r2SCAN gives interstitial N in Sr2Al3 (Fdd2) (remark: in a cell of 20 atoms) a single-atom nitrogen binding energy in the host of 1.57 eV and a volume occupied by a single inserted N atom of -1.4 Å³.
r2SCAN predicts that an interstitial N atom (N_{i}) in orthorhombic intermetallic DyNiGa2 (Cmcm) (remark: 4f moments left out) has a single-atom nitrogen binding energy in the host of 0.78 eV, a volume occupied by a single inserted N atom of 8.7 Å³ and a change in total magnetic moment of the cell on adding one N atom of 0.00 μ_B.
r2SCAN gives interstitial N in C40 NbSi2 (P6222) a single-atom nitrogen binding energy in the host of -1.37 eV, a volume occupied by a single inserted N atom of 8.9 Å³ and a change in total magnetic moment of the cell on adding one N atom of 0.00 μ_B.
r2SCAN+U predicts that an interstitial N atom (N_{i}) in trigonal CoLa8BaSi6O26 (P3) (remark: with one O atom pushed out of its site) has a single-atom nitrogen binding energy in the host of -3.31 eV and a volume occupied by a single inserted N atom of 8.1 Å³.
r2SCAN predicts that an interstitial N atom (N_{i}) in orthorhombic tantalum gallium carbide Ta4GaC2 (Cmcm) has a single-atom nitrogen binding energy in the host of -0.52 eV, a volume occupied by a single inserted N atom of 9.6 Å³ and a change in total magnetic moment of the cell on adding one N atom of 0.00 μ_B.
r2SCAN predicts that an interstitial N atom (N_{i}) in orthorhombic manganese iron silicide MnFe14Si (Cmmm) has a single-atom nitrogen binding energy in the host of 0.40 eV, a volume occupied by a single inserted N atom of 7.6 Å³ and a change in total magnetic moment of the cell on adding one N atom of -0.07 μ_B.
r2SCAN predicts that an interstitial N atom (N_{i}) in tetragonal yttrium silicide YSi3 (I4/mmm) has a single-atom nitrogen binding energy in the host of 1.14 eV, a volume occupied by a single inserted N atom of 13.2 Å³ and a change in total magnetic moment of the cell on adding one N atom of 0.00 μ_B.
r2SCAN predicts that interstitial N (N_{i}) in tetragonal zinc zirconium nitride ZnZr8N4 (I4/m) has a single-atom nitrogen binding energy in the host of 3.12 eV, a volume occupied by a single inserted N atom of 1.2 Å³ and a change in total magnetic moment of the cell on adding one N atom of 0.00 μ_B.
r2SCAN predicts that an interstitial N atom (N_{i}) in tetragonal Co9Ge4B2 (I-42m) has a single-atom nitrogen binding energy in the host of -1.61 eV, a volume occupied by a single inserted N atom of 10.0 Å³ and a change in total magnetic moment of the cell on adding one N atom of 0.80 μ_B.
r2SCAN gives an interstitial N atom (N_{i}) in monoclinic nickel silicide Ni7Si3 (C2/m) a single-atom nitrogen binding energy in the host of -1.76 eV, a volume occupied by a single inserted N atom of 8.6 Å³ and a change in total magnetic moment of the cell on adding one N atom of 0.00 μ_B.
r2SCAN predicts that interstitial N (N_{i}) in orthorhombic hafnium zirconium nitride HfZr5N3 (Cmmm) has a single-atom nitrogen binding energy in the host of 3.16 eV, a volume occupied by a single inserted N atom of -1.4 Å³ and a change in total magnetic moment of the cell on adding one N atom of 0.00 μ_B.
r2SCAN gives interstitial N in Zr3C2 (R-3m) a single-atom nitrogen binding energy in the host of 3.66 eV, a volume occupied by a single inserted N atom of -3.5 Å³ and a change in total magnetic moment of the cell on adding one N atom of 0.00 μ_B.
r2SCAN gives an interstitial N atom (N_{i}) in Ni3P-type Ta3Ge (remark: for that concentration alone) a single-atom nitrogen binding energy in the host of 1.23 eV.
r2SCAN gives an interstitial N atom (N_{i}) in tetragonal titanium gallium carbide Ti8GaC4 (I4/m) a single-atom nitrogen binding energy in the host of 3.21 eV, a volume occupied by a single inserted N atom of 1.5 Å³ and a change in total magnetic moment of the cell on adding one N atom of 0.00 μ_B.
r2SCAN gives an interstitial N atom (N_{i}) in orthorhombic zirconium tantalum carbide ZrTa2C (Cmmm) a single-atom nitrogen binding energy in the host of 2.86 eV, a volume occupied by a single inserted N atom of 4.7 Å³ and a change in total magnetic moment of the cell on adding one N atom of 0.00 μ_B.
r2SCAN gives interstitial N in TbTi2Ga4 (I4/mmm) (remark: 4f moments left out) a single-atom nitrogen binding energy in the host of 0.93 eV, a volume occupied by a single inserted N atom of 1.2 Å³ and a change in total magnetic moment of the cell on adding one N atom of 0.00 μ_B.